{"compound": "trigonal Fe2HfN2 (iron hafnium nitride)", "space_group": "P-3m1", "method": "r²SCAN", "formation energy [eV/atom]": -0.71}
{"compound": "HfMo2O8", "space_group": "P-3m1", "method": "r²SCAN", "formation energy [eV/atom]": -2.55}
{"compound": "orthorhombic Li3CuFe4O12 (lithium copper iron oxide)", "space_group": "Immm", "method": "r²SCAN", "volume [Å³/atom]": 8.9}
{"compound": "fergusonite lutetium orthotantalate", "space_group": "C2/c", "method": "GGA-PBEsol", "formation energy [eV/atom]": -3.29}
{"compound": "orthorhombic TiCu4 intermetallic", "space_group": "Pnma", "method": "PET-MAD corrected by r2SCAN", "heat of fusion per volume of the cold crystal [kJ/cm³]": 1.88}
{"compound": "monoclinic Cl2HLuO", "space_group": "P21/m", "method": "r2SCAN+D4", "net magnetic moment [μB/atom]": 0.00}
{"compound": "trigonal As2LuO6Rb3", "space_group": "P-3m1", "method": "HSE", "calculated band gap [eV]": 4.54}
{"compound": "trigonal B4Mg2Nb3O3", "space_group": "P-3m1", "method": "GGA-PBE", "formation energy [eV/atom]": -1.52}
{"compound": "tetragonal BrFeO3Sr2", "space_group": "P4/nmm", "method": "GGA-PBE", "density [g/cm³]": 4.66, "energy above competing phases [meV/atom]": -12, "cohesive energy [eV/atom]": 4.90}
{"compound": "cubic Na3AgO (sodium silver oxide)", "space_group": "Pm-3m", "method": "r²SCAN", "net magnetic moment [μB/atom]": 0.00}
{"compound": "VCo2Zn", "space_group": "Fm-3m", "system": "double counting: fixed, kelvin: 600", "method": "PBEsol+DMFT at 600 K with a fixed double counting, paramagnetic", "paramagnet's gap by DMFT [eV]": 0.0, "mass enhancement by DMFT": 1.7, "electronic heat capacity coefficient γ by DMFT, per formula unit [mJ/(mol K²)]": 18.2, "paramagnet's largest lasting local moment along one axis by DMFT [μB]": 0.4, "largest instantaneous local moment along one axis by DMFT [μB]": 1.86}
{"compound": "monoclinic NaCoF3 (sodium cobalt fluoride)", "space_group": "P21/c", "method": "r2SCAN+U", "density [g/cm³]": 3.94, "energy above competing phases [meV/atom]": -8}